{"formula": "monoclinic TiVH₂", "sg": "P2/m", "xc": "r2SCAN", "V/N [Å³/atom]": 8.7}
{"formula": "tetragonal HgZnGeSe₄", "sg": "I4̄", "xc": "r²SCAN+rVV10", "V/N [Å³/atom]": 25.1}